Calculations on orthorhombic VHfO4 in #65 (1 + 1 superlattice) with r2SCAN yield a magnetic moment per atom of 0.2 μB per atom.
With r2SCAN+D4, we obtain for a 2D sheet of MgCl2 (magnesium chloride) (two layers, parallel, Cl over a deeper Cl) an electron affinity (EA) of 1.8 eV.
With PBEsol, we obtain for orthorhombic InTlY2O2Se2 in #25 (1 + 1 superlattice) a theoretical E_gap of 0.3 eV.
With PET-MAD-S 1.6 (machine-learned potential), we obtain for rhombohedral Ga2SbBi in #160 an atomic volume of 31 Å³ per atom.
With PBEsol, we obtain for monoclinic PtPdZr2Si4 in #6 (1 + 1 superlattice) an atomic volume of 15 Å³ per atom.
With r2SCAN, we obtain for hexagonal BiSnNi2 in #187 (3 + 3 superlattice) a calculated density of 10.23 g/cm^3, a mean distance to the closest neighbouring atom of 2.593 angstrom, an a-axis lattice constant of 4.018 angstrom, a length of lattice vector c of 15.49 angstrom, a mean interatomic distance between bismuth and its 6 nearest neighbouring atoms of 2.678 angstrom and a mean interatomic distance between tin and its 6 nearest neighbouring atoms of 2.633 angstrom.
With PBEsol, we obtain for orthorhombic Zn2SeTe in #31 an enthalpy of formation of -0.5 eV atom⁻¹.
Calculations on orthorhombic HfGeO4 (hafnium germanate) in #65 with PBEsol yield a theoretical E_gap of 1.6 eV.
Calculations on Ga3AlN2SbP in Pm (2 + 2 superlattice) with PBEsol yield an enthalpy of formation of -0.3 eV atom⁻¹.
Calculations on fcc palladium with PBEsol (remark: doubtful) yield a near-Fermi-level density of states (DOS, window half-width ≈ 0.4 eV) of 1.629 states/eV per atom.
With GFN1-xTB (tight binding), we obtain for zinc-blende SiGe (1 + 1 superlattice) an atomic volume of 23 Å³ per atom.
Calculations on AlGaPAs in Pmm2 (1 + 1 superlattice) with PBEsol+D3(BJ) yield a theoretical E_gap of 1.2 eV.